DFT results

| Crystal | System | Theory | Remark | Conduction-band discontinuity ΔEC with respect to InP (one-shot GW, lowest-energy surface) [eV] |
|---|---|---|---|---|
| chalcopyrite GeMgP2 | (110) slab | band alignment in G0W0 (on r2SCAN's bands) | about 0.3 eV more on a face of like energy | 0.68 |